DFT results

r2SCAN meta-GGA run on hexagonal ReMgC2 (P6_3/mmc, No. 194) finished: D_calc = 9.34 g/cm^3, energy above the convex hull of competing phases = 326 meV/atom, cohesion energy = 5.83 eV/atom, electronic DOS g(EF) = 0.51 per eV per atom
r2SCAN meta-GGA run on rocksalt LiF finished: shear modulus G = 58 GPa, tensile modulus = 139 GPa; vs experiment: shear modulus = 48 GPa (cubic, polycrystal, 293 K, isotropic average from single-crystal data), Young's modulus = 116 GPa (cubic, polycrystal, 293 K, isotropic average from single-crystal data)
r2SCAN meta-GGA run on Si14CP12H4 (Cm) finished: average volume per atom = 22.3 Å^3/atom
DD-RSH-CAM with spin-orbit coupling run on tetragonal Pb4SrTe5 (I4/m, No. 87) finished: computed difference between the lowest direct and fundamental band gaps (E_dir − Eg) in DD-RSH-CAM = 0.04 eV